DFT results

## La4RhAg3 (Pmm2), -2.25% biaxial strain in the (100) plane, other dimensions held
r²SCAN results
mean distance to the nearest neighbour: 2.910 Å
shortest distance from La to its first shell of neighbours: 2.585 Å
longest distance from La to its first shell of neighbours: 3.300 Å

## FePt2Zn (Pmmm), spins up-up-down
PBEsol results
mean distance to the nearest neighbour: 2.650 Å

## L10 iron platinum, strained +4.5% in shear between [110] and [001]
r²SCAN results
mean distance to the nearest neighbour: 2.624 Å
shortest distance from Fe to its first shell of neighbours: 2.624 Å
longest distance from Fe to its first shell of neighbours: 2.745 Å

## CaNi2Sb2 (I4/mmm), on the lattice of SrNi2Sb2
PBEsol results
mean distance to the nearest neighbour: 2.692 Å
mean distance from the Ca site to its 18 nearest neighbours: 3.501 Å

## CrCo2Ge (P4/mmm), +1.6% biaxial strain in the (110) plane, other dimensions held
PBEsol results
mean distance to the nearest neighbour: 2.489 Å
shortest distance from Co to its first shell of neighbours: 2.489 Å
longest distance from Co to its first shell of neighbours: 3.018 Å

## InKRbP (P6<sub>3</sub>mc), cell parameters taken from RbKNaP
HSE06 results
mean distance to the nearest neighbour: 3.247 Å
mean distance from the In site to its 3 nearest neighbours: 3.110 Å

## Pt<sub>3</sub>Cr (I4/mmm), 90° magnetic spiral
PBEsol results
mean distance to the nearest neighbour: 2.717 Å

## PdTl<sub>2</sub>F<sub>3</sub>I (Amm2), cell parameters taken from Cs<sub>2</sub>PdF<sub>3</sub>I
HSE06 results
mean distance to the nearest neighbour: 2.336 Å
mean distance from the Tl site to its 6 nearest neighbours: 3.102 Å